Computed values

Within RPBE on r2SCAN geometries, lithium impurity atoms dissolved in niobium(III) nitride (NbN) (P$\bar{6}$m2) (chemical potentials bounded by the elemental phases or spontaneous vacancy formation, competing compounds not considered) (remark: the same calculation in r2SCAN missed its lab check) is found to have an activation energy for Nb-vacancy-mediated diffusion at equilibrium under Nb-rich conditions, referenced to the most stable site of 4.50 eV and an equilibrium activation energy Q for diffusion via Nb vacancies in the N-rich limit, measured from its lowest-energy site of 2.59 eV.